An atomically thin sheet of 3R-GaSe (1L nanosheet) was studied in rev-vdW-DF2, where its directionally averaged hole effective mass (harmonic mean) equals 2.825 mₑ.
Y2Sc3Al3N8 [Pmm2, orthorhombic] was studied in DFT-PBE, where its directionally averaged hole effective mass (harmonic mean) equals 0.392 mₑ and its maximum zone-centre phonon frequency ω_max of the modelled cell equals 705.8 cm⁻¹.
PdSeS [Pca21, orthorhombic] was studied in DFT-PBEsol, where its enthalpy of formation equals -0.29 eV per atom.
An atomically thin sheet of WVSe3S was studied in DFT-PBE (remark: doubtful: it includes the strain energy of another functional's geometry), where its mixing energy relative to isostructural WVS4 and WVSe4 sheets equals -0.866 meV per atom.
Within PBE+D3(BJ), a sheet of MgCd2Cl6 [P-31m] (1 layer) is found to have a valence band maximum below the vacuum level of 7.98 eV.
Within DFT-PBE, Ta2WCo9 [R-3m] (remark: doubtful: it includes the strain energy of another functional's geometry) is found to have an enthalpy of formation of -0.18 eV per atom.
Within DFT-PBE, the (001) surface of karrooite (MgTi2O5) [Cmcm] (10.0 Å film) (remark: doubtful: it includes the strain energy of another functional's geometry) is found to have an E_surf of 1.07 J/m².
Within DFT-PBEsol, a neutral H interstitial in Ti6AlSiC4 [P-6m2] (48-atom cell, from the pure elements) is found to have a ΔEf of -0.36 eV.
Within DFT (LDA), the (11-20) surface of hexagonal FeSe [P63/mmc] (5.7 Å film) (remark: doubtful: it includes the strain energy of another functional's geometry) is found to have an E_surf of 1.01 J/m².
Sc2InCu3O6 [C2/m, monoclinic] was studied in MACE-MPA-0+D3(BJ) (machine-learned potential), where its enthalpy of formation equals -2.07 eV per atom.
Within DFT-PBEsol, Sn6SiGeO16 [Immm, orthorhombic] is found to have an average distance from Si to its 6 nearest neighbors of 1.837 Å.
Within DFT-PBE, the monoclinic Sr2ZnWO6(010) surface (5.6-Å-thick slab) is found to have an E_surf of 0.80 J/m².